First-principles data

| formula | space group | system | theory | volume [Å³/atom] |
|---|---|---|---|---|
| tetragonal Ca5Au4Mg | P4/mmm | [001] axis strained uniaxially by -1.2% | r²SCAN | 24.9 |
| Kr | Fm-3m | at 2 GPa | LDA | 32.1 |
| ZnAg7 | Fm-3m | - | PBEsol | 16.3 |
| trigonal Sn5C3Ge2 | P3m1 | - | r²SCAN | 20.7 |
| orthorhombic Sc2TaFe | Imm2 | - | OFR2 | 17.8 |
| NaLiSn4Cl10 | I422 | at 2 GPa | r²SCAN | 24.0 |
| tetragonal SnHgZn2S4 | I-42m | -2% isotropic strain within the (001) plane | r²SCAN | 23.8 |
| rhombohedral Pb2CdV6O18 | R3m | - | PBE+U | 12.7 |
| hexagonal Sc3CuSiS7 | P6_3 | - | r²SCAN | 18.3 |
| MgHgSi2As4 | Ama2 | - | PET-OMAD-S (machine-learned potential) | 23.9 |
| monoclinic Al2TaNbO8 | Cm | -1% isotropic strain within the (100) plane | PBEsol | 11.6 |
| cubic AsS2 | Pa-3 | - | rev-vdW-DF2 | 19.5 |